{"formula": "LaRhPdSi2", "sg": "I-4m2", "case": "(100) surface, 4.1 Å film", "xc": "r2SCAN+SOC", "remark": "doubtful: it includes the strain energy of another functional's geometry", "surface energy [J/m²]": 1.47}
{"formula": "Ga2Ge2O7", "sg": "C2/m", "case": "(010) surface, 4.3 Å film", "xc": "r2SCAN meta-GGA", "surface energy [J/m²]": 1.30}
{"formula": "rutile TiO2", "sg": "P42/mnm", "case": "(001) surface, 7.4 Å film", "xc": "rigid-ion Morse (force field)", "surface energy [J/m²]": 2.25, "measured": "TiO2 (rutile, P42/mnm): mean surface energy 2.2 J/m² (calorimetry)"}
{"formula": "Y3Cu4Si2", "sg": "C2/m", "case": "(001) surface, 7.7 Å film", "xc": "PET-OMAD-S (machine-learned potential)", "surface energy [J/m²]": 1.17}